Calculated properties

Within EAM (force field), Co3 Fe4 Ni1 (space group Im-3m, no. 229) is found to have an average volume per atom of 11.4 Å³/atom.
Nb1 O10 Ta3 (space group Amm2, no. 38) (-2.4% biaxial strain in the (001) plane) was studied in GGA-PBEsol, where its electron effective mass m* equals 1.07 m0.